Simulation summary

Formula; Space group; System; Method; Result
orthorhombic CuFe2S3; Pnma, #62; -; PBEsol; DOS within ~0.4 eV of EF 0.691 states/eV per atom
tetragonal Hf2Ge; I4/mcm, #140; vanadium substituting for germanium, sublattice concentration 1/8; PBEsol; DOS within ~0.4 eV of EF 0.711 states/eV per atom
monoclinic Zr5C3N2; C2/m, #12; titanium substituting for zirconium (TiZr) (site 3 of 3), sublattice concentration 1/15; mBEEF; DOS within ~0.4 eV of EF 0.229 states/eV per atom
hexagonal Co6BGe2; P-62m, #189; -; MS0; "DOS within ~0.4 eV of EF 0.448 states/eV per atom; spin polarization near the Fermi level -57.92 %; highest spin magnetic moment among all atomic sites 1.378 μB"
orthorhombic LaYTe2O2; Aea2, #41; -; SCAN+rVV10; DOS within ~0.4 eV of EF 0.191 states/eV per atom
trigonal BaMgZn2Ga2; P-3m1, #164; -; r²SCAN; DOS within ~0.4 eV of EF 0.410 states/eV per atom
LuPtAs; P63/mmc; -; PBEsol; DOS within ~0.4 eV of EF 0.281 states/eV per atom
Ti2Ni2Zn3; R-3m; Co substituting for Ni, 1 in 8; HSE12; DOS within ~0.4 eV of EF 0.321 states/eV per atom
monoclinic Ti4TaNb3C8; C2/m, #12; neutral titanium monovacancy (VTi) (site 1 of 2), supercell of 48 atoms; r²SCAN; DOS within ~0.4 eV of EF 0.260 states/eV per atom
trigonal RuCu8Al3; P3m1, #156; -; r²SCAN; DOS within ~0.4 eV of EF 0.364 states/eV per atom
rhombohedral MgTi3N; R-3m, #166; zirconium substituting for titanium (ZrTi), sublattice concentration 1/21; PBEsol; DOS within ~0.4 eV of EF 0.717 states/eV per atom
cubic YPtAuIn; F-43m, #216; silver substituting for gold (AgAu), sublattice concentration 1/8; r²SCAN; DOS within ~0.4 eV of EF 0.441 states/eV per atom